Computed values

* Ba5In (P4/mmm), +1.2% biaxial strain in the (100) plane: MACE-MPA-0 (machine-learned potential) average volume per atom 56 Å³ per atom
* A15 V₃Co: PBEsol average volume per atom 12 Å³ per atom
* La2Ni4ZnGe3 (P-4m2): PBEsol bulk modulus B 123 GPa
* Ba₂HfSe₄ (I4/mmm), +1% biaxial strain in the (001) plane: PBEsol+D3(BJ) calculated E_gap 0.3 eV
* TaV₂N (C2/m): HISS calculated E_gap 0.0 eV
* Ba5TeSe4 (Immm): PBEsol static dielectric constant ε0 14
* Ag3BiS2Te2 (C2): r2SCAN (remark: without LO-TO splitting) highest-frequency Γ mode without LO–TO splitting 240 cm⁻¹
* TiPt₂S₂Se₄ (P3m1): HSE06+D3(BJ) bulk modulus B 59 GPa
* KSrZr₂O₆ (P4/mmm): HSE06 average volume per atom 14 Å³ per atom
* MgHgS2 (P-4m2): PET-OMAD-S (machine-learned potential) heat of formation -0.8 eV atom⁻¹
* BaSrC2O6 (Pm): r2SCAN (remark: doubtful) average electron effective mass 1.43 m_e
* AuCuSi (F-43m): r2SCAN+D3(BJ) heat of formation 0.0 eV atom⁻¹